Computed values

compound; space group; functional; remark; site magnetic moment (max.) [μ_B]; Js [T]; magnitude of the spin polarisation P at the Fermi energy [%]; lowest energy among non-FM spin configurations, referenced to FM [meV per magnetic atom]
HfAu2; I4/mmm; r²SCAN; the magnetic order is undecided; 0.09; 0.04; 27; 4